When SrRuO3 [R-3c] is calculated with r²SCAN, the a-axis lattice constant is 5.598 Å and the cell parameter along the c axis is 13.41 Å.
We ran rev-vdW-DF2 on Mo2STe3 [P3m1] and found that its a-axis lattice constant is 3.439 Å and its cell parameter along the c axis is 13.62 Å.
We ran r²SCAN on tetragonal Y$_4$ZnSe$_3$ [I4/mmm] and found that its a-axis lattice constant is 5.794 Å and its cell parameter along the c axis is 11.57 Å.
When Sc2Rh5P2 [P4/mmm] is calculated with r²SCAN, the a-axis lattice constant is 3.993 Å and the cell parameter along the c axis is 8.394 Å.
We ran r²SCAN on monoclinic La$_3$IrPt$_2$ [C2/m] and found that its a-axis lattice constant is 13.90 Å, its b lattice parameter is 4.597 Å and its cell parameter along the c axis is 9.812 Å.
When PtAu3 [P4/mmm] is calculated with r²SCAN, the a-axis lattice constant is 2.896 Å, the cell parameter along the c axis is 8.084 Å, the crystallographic density D$_x$ is 19.25 g/cm^3, the average nearest-neighbour interatomic distance is 2.855 Å and the shortest interatomic distance is 2.841 Å.
When trigonal PoSbBr [P3m1] is calculated with r²SCAN+D3(BJ), the a-axis lattice constant is 4.256 Å and the cell parameter along the c axis is 6.590 Å.
When S$_{Te}$ (site 1 of 2) in rhombohedral La$_8$GeP$_3$Te$_4$ [R$\bar{3}$m] (substituted fraction x = 1/8) is calculated with r²SCAN, the a-axis lattice constant is 8.781 Å, the cell parameter along the c axis is 22.14 Å, the average nearest-neighbor distance at the 6-coordinate dopant site is 3.125 Å and the relative change in volume per atom is -1.642 %.
When Ni$_{Ru}$ (next to 2 Mo, 5 Ru, 2 Ta and 4 W) in monoclinic Ta$_2$W$_2$MoRu$_5$ [P2/m] (substituted fraction x = 1/15) is calculated with r²SCAN, the a-axis lattice constant is 6.865 Å, the b lattice parameter is 2.948 Å, the cell parameter along the c axis is 7.526 Å, the average nearest-neighbor distance at the 13-coordinate dopant site is 2.835 Å and the relative change in volume per atom is -0.714 %.
When Tl2HgSiSe4 [I-42m] is calculated with r²SCAN, the a-axis lattice constant is 8.081 Å and the cell parameter along the c axis is 6.791 Å. In experiments on Tl2HgSiSe4 (I-42m), a = 8.003, c = 6.688 Å (tetragonal).
We ran r²SCAN on Zn substituting for Ni (12-fold site) in Ni7As2Te [I4/mmm] (2.86% Zn) and found that its a-axis lattice constant is 3.857 Å, its cell parameter along the c axis is 17.68 Å, its average nearest-neighbor distance at the 12-coordinate dopant site is 2.663 Å and its relative change in volume per atom is 0.804 %.
When Co substituting for Ni in BaVNiAs2 [I-4m2] (1 in 5) is calculated with r²SCAN, the a-axis lattice constant is 4.007 Å, the cell parameter along the c axis is 13.22 Å, the average nearest-neighbor distance at the 4-coordinate dopant site is 2.430 Å and the relative change in volume per atom is -0.036 %.
When triclinic Mg$_5$Pd$_4$In$_4$ [P$\bar{1}$] is calculated with r²SCAN, the a-axis lattice constant is 3.456 Å, the b lattice parameter is 8.793 Å and the cell parameter along the c axis is 8.793 Å.
We ran r²SCAN+D3(BJ) on a Bi_Se center (next to 3 Ta) in monoclinic HfS2Se2Ta [Cm] (1 in 12) and found that its a-axis lattice constant is 13.77 Å, its b lattice parameter is 3.553 Å, its cell parameter along the c axis is 12.32 Å, its average nearest-neighbor distance at the 3-coordinate dopant site is 2.876 Å and its relative change in volume per atom is 1.252 %.
We ran r²SCAN on Sb$_{Se}$ in tetragonal BeCu$_2$GeSe$_4$ [I$\bar{4}$2m] (substituted fraction x = 1/16) and found that its a-axis lattice constant is 5.400 Å, its cell parameter along the c axis is 11.30 Å, its average nearest-neighbor distance at the 4-coordinate dopant site is 2.505 Å and its relative change in volume per atom is 1.460 %.
When MgSc2Au4In [R-3m] is calculated with r²SCAN, the a-axis lattice constant is 4.726 Å and the cell parameter along the c axis is 23.29 Å.
When Bi substituting for Te (site 2 of 4) in Cd4ZnSTe4 [Cm] (1 in 12) is calculated with r²SCAN, the a-axis lattice constant is 7.748 Å, the b lattice parameter is 4.473 Å, the cell parameter along the c axis is 18.63 Å, the average nearest-neighbor distance at the 4-coordinate dopant site is 2.750 Å and the relative change in volume per atom is 0.513 %.
When S$_{O}$ in rutile WO$_2$ [P4$_2$/mnm] (dopant: S, 6.25%) is calculated with r²SCAN (remark: doubtful: the cells may differ in a second way, such as a distortion that only some of them made, so their differences needn't come from the stated change), the a-axis lattice constant is 4.996 Å and the cell parameter along the c axis is 2.758 Å.
We ran r²SCAN on tetragonal Hf$_5$Te$_4$ [I4/m] and found that its a-axis lattice constant is 10.73 Å and its cell parameter along the c axis is 3.787 Å.
When Se$_{P}$ (site 1 of 4) in orthorhombic Ga$_5$AlP$_6$ [Pmm2] (substituted fraction x = 1/12) is calculated with r²SCAN, the a-axis lattice constant is 3.871 Å, the b lattice parameter is 11.82 Å, the cell parameter along the c axis is 5.393 Å, the average nearest-neighbor distance at the 4-coordinate dopant site is 2.523 Å and the relative change in volume per atom is 1.296 %.
When trigonal yttrium manganese oxide YMn2O6 [P-31m] is calculated with r²SCAN, the a-axis lattice constant is 4.885 Å and the cell parameter along the c axis is 4.865 Å.
When Cr$_{Al}$ in Ti$_2$AlC MAX phase [P6$_3$/mmc] (substituted fraction x = 1/8) is calculated with PBEsol, the a-axis lattice constant is 3.027 Å, the cell parameter along the c axis is 13.68 Å, the average nearest-neighbor distance at the 12-coordinate dopant site is 2.946 Å and the relative change in volume per atom is -0.384 %.
When monoclinic Ag$_5$Al$_7$ [P2/m] is calculated with r²SCAN, the a-axis lattice constant is 5.836 Å, the b lattice parameter is 3.927 Å and the cell parameter along the c axis is 9.058 Å.
We ran r²SCAN on Ag$_{Sr}$ in monoclinic Sr$_2$ZrTiO$_6$ [C2/m] (substituted fraction x = 1/6) and found that its a-axis lattice constant is 9.755 Å, its b lattice parameter is 5.668 Å, its cell parameter along the c axis is 5.715 Å, its average nearest-neighbor distance at the 5-coordinate dopant site is 2.351 Å and its relative change in volume per atom is -0.519 %.